- MgBaSe2 (space group Pnma): r2SCAN+rVV10 average partial charge on barium by Bader partitioning 1.44 e, average partial charge on magnesium by Bader partitioning 1.66 e, average partial charge on selenium by Bader partitioning -1.55 e